{"formula": "SnO2 glass", "case": "one Kr atom", "xc": "rev-vdW-DF2 on r2SCAN+rVV10 geometries", "remark": "not checked against measurements; a learned potential made the glass", "E_sol (most stable site, vs. free gas, < 0 if bound, median of 5 cells) [eV]": 2.59}